With r2SCAN meta-GGA, we obtain for TiSe (space group P-6m2) a density of states within about 0.2 eV of the Fermi level of 0.197 states/eV per atom and a mean Fermi velocity of 2.376 10⁵ m/s.